DFT results

amorphous SiO2 with 4.1 OH/nm², reaction Mo(CO)6 → Mo(CO)5* + CO at a full inhibitor layer of octylphosphonic acid (bound by OctPO3H2 + OH* → PC8H18O3* + H2O; 4.1 per nm²), less one molecule per cell,, cell footprint 1.45 nm², gas pressure set to 10 Pa / transition-state theory on r2SCAN+rVV10 (remark: not checked against measurements; an unconfirmed saddle; one patch of a glass that a learned potential made; the reference layer relaxed to a lower form; the slab has a lower form; with estimated vibrations) / log10 of the prefactor of the reaction from the adsorbed state in s⁻¹ at 250 °C 12.1 / log10 of the rate constant from the adsorbed state in s⁻¹ at 250 °C -6.4
pristine Cu(111), reaction CoCp(CO)2 → Co(CO)2* + C5H5* (CoCp(CO)2 = dicarbonyl(cyclopentadienyl)cobalt) at a full inhibitor layer of butanethiol (bound by BuSH → C4H9S* + ½ H2; 6.1 per nm²), cell footprint 1.48 nm², gas pressure set to 10 Pa / transition-state theory on r2SCAN+rVV10 (remark: not checked against measurements; a structure isn't fully relaxed; from a constrained structure, not a true saddle; the inhibitors move aside, over an unknown barrier; with estimated vibrations) / log10 of the prefactor of the reaction from the adsorbed state in s⁻¹ at 250 °C 12.6 / log10 of the rate constant from the adsorbed state in s⁻¹ at 250 °C -46.9
pristine W(110), reaction Hf(NMe2)4 → Hf(NMe2)3* + NMe2* (Hf(NMe2)4 = tetrakis(dimethylamido)hafnium) at a full inhibitor layer of acetone (bound by acetone → C3H5O* + ½ H2; 4.7 per nm²), less one molecule per cell,, cell footprint 1.48 nm², gas pressure set to 10 Pa / transition-state theory on r2SCAN+rVV10 (remark: not checked against measurements; from a constrained structure, not a true saddle; with estimated vibrations) / log10 of the prefactor of the reaction from the adsorbed state in s⁻¹ at 250 °C 8.2 / log10 of the rate constant from the adsorbed state in s⁻¹ at 250 °C -0.6
clean (100) surface of TiN, reaction SiMe2(C2H4CF3)(NMe2) → C7H15F3NSi* + H* (by C-H scission, with the H going to the surface's N; SiMe2(C2H4CF3)(NMe2) = (dimethylamino)dimethyl(3,3,3-trifluoropropyl)silane), cell footprint 1.16 nm², gas pressure set to 10 Pa / transition-state theory on r2SCAN+rVV10 (remark: this method missed its lab check on sticking probabilities; crowded by its periodic images; with estimated vibrations) / log10 of the prefactor of the reaction from the adsorbed state in s⁻¹ at 250 °C 12.2 / log10 of the rate constant from the adsorbed state in s⁻¹ at 250 °C 3.6
pristine Mo(110), reaction Si(NCO)4 → Si(NCO)3* + NCO* at a full inhibitor layer of aniline (bound by aniline → C6H6N* + ½ H2; 2.6 per nm²), cell footprint 1.54 nm², gas pressure set to 10 Pa / transition-state theory on r2SCAN+rVV10 (remark: not checked against measurements; an unconfirmed saddle; with estimated vibrations) / log10 of the prefactor of the reaction from the adsorbed state in s⁻¹ at 250 °C 7.1 / log10 of the rate constant from the adsorbed state in s⁻¹ at 250 °C -7.0
amorphous Si3N4 with 4.3 NH2 and 4.3 NH per nm², carrying the product of N-H* + MoCp2H2 → N-MoH2(C5H5)* + CpH, reaction MoH2(C5H5)* + H2 → MoH3* + CpH, cell footprint 1.16 nm², gas pressure set to 10 Pa / transition-state theory on r2SCAN+rVV10 (remark: not checked against measurements; a lower path may exist; includes a rearrangement of the surface; its edge-sharing tetrahedra may be unusually reactive; one patch of a glass that a learned potential made; the slab has a lower form; with estimated vibrations) / log10 of the prefactor of the reaction from the adsorbed state in s⁻¹ at 250 °C 13.2 / log10 of the rate constant from the adsorbed state in s⁻¹ at 250 °C 7.6
amorphous Al2O3 surface with 7.2 F atoms per nm², reaction HfCl4 → HfCl3* + Cl* at a full inhibitor layer of aniline (bound by aniline → aniline*; 0.9 per nm²), cell footprint 1.11 nm², gas pressure set to 10 Pa / transition-state theory on r2SCAN+rVV10 (remark: not checked against measurements; one patch of a glass that a learned potential made; the slab has a lower form; with estimated vibrations) / log10 of the prefactor of the reaction from the adsorbed state in s⁻¹ at 250 °C 13.6 / log10 of the rate constant from the adsorbed state in s⁻¹ at 250 °C 11.0
pristine Ru(0001), reaction Ru(tmm)(CO)3 → C7H5O3Ru* + H* (by C-H scission; Ru(tmm)(CO)3 = tricarbonyl(trimethylenemethane)ruthenium) at a full inhibitor layer of octylphosphonic acid (bound by OctPO3H2 → PC8H18O3* + ½ H2; 5.7 per nm²), cell footprint 1.57 nm², gas pressure set to 10 Pa / transition-state theory on r2SCAN+rVV10 (remark: not checked against measurements; an inhibitor lifts off the surface, over an unknown barrier; from a constrained structure, not a true saddle; includes a rearrangement of the surface; the inhibitors move aside, over an unknown barrier; with estimated vibrations) / log10 of the prefactor of the reaction from the adsorbed state in s⁻¹ at 250 °C 12.5 / log10 of the rate constant from the adsorbed state in s⁻¹ at 250 °C -67.9
amorphous HfO2 with 6.7 OH/nm², reaction [C4H9S]* + ZnEt2 → Et* + [C4H9S]ZnEt (ZnEt2 = diethylzinc) at a full inhibitor layer of butanethiol (bound by BuSH + OH* → C4H9S* + H2O; 3.3 per nm²), cell footprint 1.19 nm², gas pressure set to 10 Pa / transition-state theory on r2SCAN+rVV10 (remark: not checked against measurements; from a constrained structure, not a true saddle; one patch of a glass that a learned potential made; the constraint may raise the top; with estimated vibrations) / log10 of the prefactor of the reaction from the adsorbed state in s⁻¹ at 250 °C 13.2 / log10 of the rate constant from the adsorbed state in s⁻¹ at 250 °C 7.2